compound, symmetry, method, remark, magnetic moment [μ_B/atom]
HgZn31O16Se16, C2, r2SCANh, -, 0.00
In32GeP31, P-43m, r2SCAN+rVV10, -, 0.00
Sc6Co5, Immm, r²SCAN, -, 0.00
HfAsTe, Immm, r2SCAN+rVV10, -, 0.00
Nb2VAlB8, P6/mmm, r²SCAN, -, 0.00
Ta5Ru6Rh, Immm, r²SCAN, -, 0.00
Sc4Pd3In, R-3m, r²SCAN, -, 0.00
Sc4Pt3Ga, R-3m, r²SCAN, -, 0.00
CaMg4Ga2, Cmmm, r²SCAN, -, 0.00
Sc2SBr2, R-3m, r2SCAN+rVV10, -, 0.00
Sr2HoNbO6, Fm-3m, r²SCAN, 4f moments left out, 0.00
LuNi4B, P6/mmm, r²SCAN, -, 0.00
Bi2Ge2O7, C2/m, r²SCAN, -, 0.00
HgCdTeS, Pna21, r2SCAN+rVV10, -, 0.00
Y2FeCrO6, P21/c, r²SCAN, -, 0.00
Pm16MoSe7O48, P-1, r²SCAN, 4f moments left out, 0.00